Compound & Method & Result \\
\hline
cubic Al(110) grown on monoclinic VS$_4$(010) & r2SCAN+rVV10 & shortest nearest-neighbor distance across the interface 2.26 Å; interface dipole potential step ΔV -0.359 eV \\
cubic TiN(100) grown on orthorhombic BaBr$_2$(001), coincidence cell 2 & r2SCAN+rVV10 & shortest nearest-neighbor distance across the interface 2.89 Å; interface dipole potential step ΔV -0.101 eV \\
Fm-3m Co(111) on R-3m BaTiF6(11-20) & r2SCAN+rVV10 & shortest nearest-neighbor distance across the interface 2.26 Å; interface dipole potential step ΔV 0.626 eV \\
cubic CoGa(110) grown on tetragonal FePt(001), coincidence cell 2 & r2SCAN+rVV10 & shortest nearest-neighbor distance across the interface 2.31 Å; Φ(CoGa) − Φ(FePt) 0.427 eV \\
tetragonal BaTe$_3$(001) grown on cubic Cu$_3$NbS$_4$(100) & r2SCAN+rVV10 & shortest nearest-neighbor distance across the interface 2.69 Å \\
rhombohedral YOF(01-12) grown on cubic Si(111), coincidence cell 2 & r2SCAN+rVV10 & shortest nearest-neighbor distance across the interface 1.69 Å \\
cubic LaB$_6$(111) grown on rhombohedral TeO$_3$(0001), coincidence cell 2 & r2SCAN+rVV10 & shortest nearest-neighbor distance across the interface 1.46 Å; interface dipole potential step ΔV -4.29 eV \\
hexagonal Tl(10-11) grown on hexagonal Si$_3$N$_4$(10-10) & r2SCAN+rVV10 & shortest nearest-neighbor distance across the interface 2.26 Å; interface dipole potential step ΔV -2.32 eV \\